Q: What does r2SCAN give for P impurity at a Σ19 [11̄0](331) symmetric tilt GB in fcc Cu (solute on the Cu site 1.8 Å away from the interface plane, boundary area of 1.11 nm² per solute atom) (remark: this method missed its lab check)?
A: The segregation energy relative to a substitutional site in bulk Cu (negative = favorable segregation) is -0.34 eV.